DFT results

Calculations on electron-impact dissociative attachment of MoF<sub>2</sub>Cl<sub>2</sub> gas forming MoF<sub>2</sub>Cl and Cl⁻ with PBE0-D3(BJ)//ωB97X-D3(BJ) (remark: not checked against measurements) yield a thermodynamic threshold energy at 0 K of -0.16 eV.
With B2GP-PLYP-D3(BJ)//ωB97X-D3(BJ), we obtain for the gas-phase ion-pair formation e⁻ + BBr3(thf) → BBr2(thf)⁺ + Br⁻ + e⁻ (thf: tetrahydrofuran) (remark: not checked against measurements) a thermodynamic threshold energy at 0 K of 5.79 eV.
With CCSD(T)//ωB97X-D3(BJ), we obtain for the gas-phase dissociative ionization e⁻ + NiPr2 → NiPr⁺ (rearranged) + iPr + 2 e⁻ (parent molecule: diisopropylaminyl radical) (remark: not checked against measurements) a thermodynamic threshold energy at 0 K of 9.61 eV.
Calculations on the gas-phase dissociative electron attachment e⁻ + InCl2(NEt2) → InCl2 + NEt2⁻ with ωB97M-V//ωB97X-D3(BJ) (remark: not checked against measurements) yield a thermodynamic threshold energy at 0 K of 1.72 eV.
Calculations on dissociative ionization of gaseous PtO(OH) by electron impact to give PtO + OH⁺ + 2 e⁻ with ωB97M-V//ωB97X-D3(BJ) (remark: not checked against measurements) yield a thermodynamic threshold energy at 0 K of 16.34 eV.
Calculations on the gas-phase dissociative ionization e⁻ + NH2Br → NHBr⁺ + H + 2 e⁻ with r2SCAN-D4//ωB97X-D3(BJ) (remark: not checked against measurements; a ground state's spin is unsure) yield a thermodynamic threshold energy at 0 K of 13.81 eV.
Calculations on the gas-phase dissociative electron attachment e⁻ + GeMeI2 → GeI2 + CH3⁻ with CCSD(T)//ωB97X-D3(BJ) (remark: not checked against measurements) yield a thermodynamic threshold energy at 0 K of 1.37 eV.
With CCSD(T)//ωB97X-D3(BJ), we obtain for the F⁻ + CF<sub>3</sub>CO⁺ ion-pair channel of gas-phase CF<sub>3</sub>COF under electron impact (parent molecule: trifluoroacetyl fluoride) (remark: not checked against measurements) a thermodynamic threshold energy at 0 K of 10.26 eV.
With ωB97M-V//ωB97X-D3(BJ), we obtain for the gas-phase dissociative ionization e⁻ + Te(OH)(OMe) → Te(OH) + OCH3⁺ (rearranged) + 2 e⁻ (remark: not checked against measurements) a thermodynamic threshold energy at 0 K of 9.46 eV.
With B2GP-PLYP-D3(BJ)//ωB97X-D3(BJ), we obtain for the gas-phase dissociative electron attachment e⁻ + HfCl2(NMe2)2 → HfCl(NMe2)2 + Cl⁻ (remark: not checked against measurements) a thermodynamic threshold energy at 0 K of 2.02 eV.
Calculations on the gas-phase dissociative ionization e⁻ + AlCl2(hfac) → AlCl(hfac) + Cl⁺ + 2 e⁻ (hfac: hexafluoroacetylacetonato) with B2GP-PLYP-D3(BJ)//ωB97X-D3(BJ) (remark: not checked against measurements) yield a thermodynamic threshold energy at 0 K of 17.43 eV.
With PBE0-D3(BJ)//ωB97X-D3(BJ), we obtain for the gas-phase dissociative ionization e⁻ + TeI → Te⁺ + I + 2 e⁻ (remark: not checked against measurements) a thermodynamic threshold energy at 0 K of 10.92 eV.